First-principles data

monoclinic ZrO₂, chromium atom occupying a zirconium lattice site (Cr_{Zr}), charge 0, spin 1, about C1 symmetry, nucleus: O with 1 Cr at 2.02 Å and 3 Zr at 2.19 to 2.30 Å, 2.02 Å from the atom with the most spin by PBEsol on HSE06 geometries => isotropic ¹⁷O hyperfine coupling a 1.00 MHz, axial ¹⁷O hyperfine coupling b (A∥ = a + 2b) 1.95 MHz, quadrupole coupling eQVzz/h of ¹⁷O -1.96 MHz, net spin on the atom (in its Voronoi cell) -0.004 electrons
ZrSiO4 (I41/amd), interstitial H next to interstitial H, charge +1, spin 1/2, about C1 symmetry, nucleus: O with 1 H at 0.99 Å, 1 Si at 1.69 Å and 2 Zr at 2.30 to 2.59 Å, 2.3 Å from the atom with the most spin by HSE06 (remark: this charge is never the stable one) => isotropic ¹⁷O hyperfine coupling a 6.38 MHz, axial ¹⁷O hyperfine coupling b (A∥ = a + 2b) -1.06 MHz, quadrupole coupling eQVzz/h of ¹⁷O -5.74 MHz, field-gradient asymmetry η 0.78, net spin on the atom (in its Voronoi cell) 0.031 electrons, net s spin on the atom (in its PAW sphere) -0.001 electrons
HfSiO4 (I41/amd), B on Si's site next to P on Si's site, charge -1, spin 1/2, about C1 symmetry, nucleus: O with 1 P at 1.60 Å and 2 Hf at 2.21 to 2.27 Å, 1.6 Å from the atom with the most spin by DD-PBE0 on HSE06 geometries (remark: this charge is never the stable one) => isotropic ¹⁷O hyperfine coupling a -20.5 MHz, axial ¹⁷O hyperfine coupling b (A∥ = a + 2b) -4.61 MHz, quadrupole coupling eQVzz/h of ¹⁷O -5.97 MHz, net spin on the atom (in its Voronoi cell) 0.028 electrons
alpha-Al₂O₃, hafnium–hafnium complex (Hf_{Al}–Hf_{Al}), charge +1, spin 1/2, about D3 symmetry, nucleus: O with 4 Al at 1.81 to 1.98 Å, 4.49 Å from the atom with the most spin, mean of 6 alike by DD-PBE0 on HSE06 geometries => isotropic ¹⁷O hyperfine coupling a -1.08 MHz, axial ¹⁷O hyperfine coupling b (A∥ = a + 2b) -0.25 MHz, quadrupole coupling eQVzz/h of ¹⁷O 2.56 MHz, net spin on the atom (in its Voronoi cell) 0.001 electrons
o-HfO₂ (Pca2₁), vacancy–magnesium complex (Va_{O}–Mg_{Hf}), charge +1, spin 1/2, on the O site with 3 Hf at a mean 2.10 Å, about C1 symmetry, nucleus: O with 2 Hf at 2.14 to 2.24 Å and 1 Mg at 2.24 Å, with the most spin by PBEsol on HSE06 geometries (remark: this charge is never the stable one; the electron may be partly the host's own) => isotropic ¹⁷O hyperfine coupling a -24.1 MHz, axial ¹⁷O hyperfine coupling b (A∥ = a + 2b) -89.2 MHz, quadrupole coupling eQVzz/h of ¹⁷O -9.36 MHz, net spin on the atom (in its Voronoi cell) 0.600 electrons
ordered Hf₀.₅Zr₀.₅O₂ (Pc), vacancy–yttrium complex (Va_{O}–Y_{Zr}), polar orthorhombic phase, Hf and Zr in alternate (001) planes, charge +2, spin 1/2, on the O site with 1 Hf and 2 Zr at a mean 2.11 Å, about C1 symmetry, nucleus: O with 2 Hf at 2.03 to 2.19 Å and 1 Zr at 2.15 Å, 4.97 Å from the atom with the most spin by DD-PBE0 on HSE06 geometries => isotropic ¹⁷O hyperfine coupling a -3.46 MHz, axial ¹⁷O hyperfine coupling b (A∥ = a + 2b) -4.04 MHz, quadrupole coupling eQVzz/h of ¹⁷O 1.63 MHz, net spin on the atom (in its Voronoi cell) 0.023 electrons
bixbyite In₂O₃, tellurium atom occupying an oxygen lattice site (Te_{O}), charge +1, spin 1/2, about C1 symmetry, nucleus: O with 3 In at 2.18 to 2.22 Å and 1 Te at 2.25 Å, 2.25 Å from the atom with the most spin by DD-PBE0 on HSE06 geometries (remark: this charge is never the stable one) => isotropic ¹⁷O hyperfine coupling a -153 MHz, axial ¹⁷O hyperfine coupling b (A∥ = a + 2b) -41.3 MHz, quadrupole coupling eQVzz/h of ¹⁷O -4.20 MHz, net spin on the atom (in its Voronoi cell) 0.260 electrons
alpha-quartz SiO₂ (P3₂21), zirconium–carbon complex (Zr_{Si}–C_{O}), charge +1, spin 1/2, about C1 symmetry, nucleus: O with 1 C at 1.35 Å and 1 Si at 1.65 Å, 1.35 Å from the atom with the most spin by PBEsol on HSE06 geometries (remark: a lower, rearranged state exists) => isotropic ¹⁷O hyperfine coupling a -6.49 MHz, axial ¹⁷O hyperfine coupling b (A∥ = a + 2b) -23.9 MHz, quadrupole coupling eQVzz/h of ¹⁷O -8.86 MHz, net spin on the atom (in its Voronoi cell) 0.139 electrons
antiferrodistortive SrTiO₃, mercury atom occupying a titanium lattice site (Hg_{Ti}), charge -1, spin 1/2, about C1 symmetry, nucleus: O with 1 Ti at 1.87 Å, 1 Hg at 2.12 Å and 3 Sr at 2.54 to 3.04 Å, 2.12 Å from the atom with the most spin, mean of 2 alike by DD-PBE0 on HSE06 geometries (remark: this charge is never the stable one; some of the distortion may be the host's own) => isotropic ¹⁷O hyperfine coupling a -51.9 MHz, axial ¹⁷O hyperfine coupling b (A∥ = a + 2b) -23.7 MHz, quadrupole coupling eQVzz/h of ¹⁷O -5.34 MHz, net spin on the atom (in its Voronoi cell) 0.142 electrons
monoclinic InGaZnO₄ (P2/m), lithium–hafnium complex (Li_{Zn}–Hf_{In}), Ga and Zn ordered in rows, charge +1, spin 1/2, on the In site with 6 O at a mean 2.19 Å, about C1 symmetry, nucleus: O with 2 Ga at 1.97 Å and 1 Li at 2.14 Å, with the most spin by PBEsol on HSE06 geometries => isotropic ¹⁷O hyperfine coupling a -19.8 MHz, axial ¹⁷O hyperfine coupling b (A∥ = a + 2b) -67.9 MHz, quadrupole coupling eQVzz/h of ¹⁷O -4.31 MHz, net spin on the atom (in its Voronoi cell) 0.452 electrons
rutile TiO₂ (P4₂/mnm), chromium atom occupying a titanium lattice site (Cr_{Ti}), charge +1, spin 1/2, about C1 symmetry, nucleus: O with 1 Cr at 1.91 Å and 2 Ti at 1.96 to 1.99 Å, 1.91 Å from the atom with the most spin by DD-PBE0 on HSE06 geometries => isotropic ¹⁷O hyperfine coupling a 2.98 MHz, axial ¹⁷O hyperfine coupling b (A∥ = a + 2b) -5.18 MHz, quadrupole coupling eQVzz/h of ¹⁷O -2.98 MHz, net spin on the atom (in its Voronoi cell) 0.002 electrons
alpha-quartz GeO₂ (P3₁21), fluorine–fluorine complex (F_{O}–F_{O}), charge -1, spin 1/2, about C1 symmetry, nucleus: O with 2 Ge at 1.72 to 1.82 Å, 1.82 Å from the atom with the most spin, the higher in isotropic coupling's size of 2 such by r²SCAN on HSE06 geometries (remark: this charge is never the stable one; in a test radical the isotropic part was over 25% off the all-electron value) => isotropic ¹⁷O hyperfine coupling a -112 MHz, axial ¹⁷O hyperfine coupling b (A∥ = a + 2b) -6.97 MHz
cubic Y₂O₃, oxygen–oxygen complex (Oᵢ–Oᵢ), charge -1, spin 1/2, about C1 symmetry, nucleus: O with 4 Y at 2.22 to 2.29 Å, 2.78 Å from the atom with the most spin by r²SCAN on HSE06 geometries (remark: this charge is never the stable one; in a test radical the isotropic part was over 25% off the all-electron value) => isotropic ¹⁷O hyperfine coupling a -7.04 MHz, axial ¹⁷O hyperfine coupling b (A∥ = a + 2b) -6.05 MHz
MgO, vacancy–fluorine complex (Va_{Mg}–F_{O}), charge 0, spin 1/2, about C4v symmetry, nucleus: O with 5 Mg at 2.14 to 2.23 Å, with the most spin by DD-PBE0 on HSE06 geometries (remark: HSE06, which gave the structure, may spread the hole too far) => isotropic ¹⁷O hyperfine coupling a -53.2 MHz, axial ¹⁷O hyperfine coupling b (A∥ = a + 2b) -125 MHz, quadrupole coupling eQVzz/h of ¹⁷O -15.9 MHz, net spin on the atom (in its Voronoi cell) 0.849 electrons